Calculated properties

Within PBE0-D3(BJ), the gas-phase reaction WCl5(OiPr) → WCl5 + OiPr is found to have a W-O distance to the leaving ligand in the reactant of 1.801 Å, a total Wiberg-Mayer bond order to the leaving ligand of 1.18, a relaxed force constant of the bond that breaks of 503 N/m, a Bader charge on the leaving ligand in the reactant of -0.31 e and an electronic dissociation energy to unrelaxed fragments of 408 kJ/mol. Within rev-vdW-DF2, the reaction Rh(cod)Cp(g) + 69/2 O3(g) → Rh(s) + 13 CO2(g) + 69/2 O2(g) + 17/2 H2O(g) (cod: 1,5-cyclooctadiene) (remark: this method missed its lab check, putting depositions too far uphill) is found to have an electronic reaction energy of -117.10 eV, a reaction free energy with each gas at 1 bar (200 °C) of -130.92 eV, a reaction free energy with each gas at 1 bar (300 °C) of -133.93 eV and a reaction free energy with each gas at 1 bar (400 °C) of -136.86 eV. Within r2SCAN+rVV10, a surface Ta atom (bonded to 6 O; 2.8 Å below the surface's top heavy atom; one of 3 alike) of a-Ta2O5 (4.7 OH/nm²) (remark: one small patch, and a learned potential made the glass; the surface is metastable, as it has a lower form) is found to have a shortest bond length Ta-O of 1.89 Å and a longest bond length Ta-O of 2.10 Å. Within ωB97M-V, the gas-phase reaction InBr3 + HF → InFBr2 + HBr is found to have a magnitude of the transition state's imaginary frequency of 149 cm-1, a F-H distance in the transition state (breaking bond) of 1.596 Å, a In-Br distance in the transition state (breaking bond) of 2.822 Å, a Br-H distance in the transition state (forming bond) of 1.487 Å and a In-F distance in the transition state (forming bond) of 2.013 Å.